When a single Mo adatom on Cu(100) with Ge in a quarter of its top layer is calculated with r2SCAN+rVV10 (remark: the added element's arrangement is assumed), the distance to the nearest Cu atom (at the easiest hop's saddle) is 2.51 Å, the height above the clean surface's outermost atom (at the easiest hop's saddle) is 1.86 Å, the Bader charge (at the easiest hop's saddle) is 0.42 e and the magnitude of its Hirshfeld spin moment (at the easiest hop's saddle) is 4.30 μB.